crystal  space group  system  theory  remark  isotropic part of the zinc-67 hyperfine coupling [MHz]  b(⁶⁷Zn) (hyperfine convention A∥ = a + 2b) [MHz]
wurtzite ZnO  P63mc  Cu on Zn's site next to a vacancy of O, charge +2, spin 1/2, about Cs symmetry, nucleus: Zn with 4 O at 1.94 to 2.02 Å, 2.89 Å from the atom with the most spin, mean of 2 alike  DD-PBE0 on HSE06 geometries  the isotropic part lacks core polarization  -1.33  -0.17
IGZO (InGaZnO4)  P2/m  pair made of oxygen-site fluorine and oxygen-site nitrogen, Ga and Zn ordered in rows, charge +1, spin 1/2, on the O site with 2 Ga and 2 Zn at a mean 2.03 Å and the O site with 3 In and 1 Zn at a mean 2.12 Å, about Cs symmetry, nucleus: Zn with 3 O at 1.94 to 2.15 Å, 1 N at 1.95 Å and 1 F at 2.20 Å, 1.95 Å from the atom with the most spin  DD-PBE0 on HSE06 geometries  the isotropic part lacks core polarization  -27.7  -1.45